otherwise hydrogen-terminated Si(110) surface, band of the Ge-Si stretch of SiH bonded to two Cl and Ge (one mode per cell) at the reacting site after the step SiHCl3(g) → SiHCl2* + Cl* (at two bonded surface atoms (bare Ge and bare Ge)), cell area 1.3 nm² / r2SCAN+rVV10 (remark: the product may have lower forms) / mean length of the bonds involved in the stretch: 2.403 angstrom / Cartesian IFC between the bonded atoms in the bond direction: 7.8 eV/Å² / contribution of the assigned motion to the band: 67 %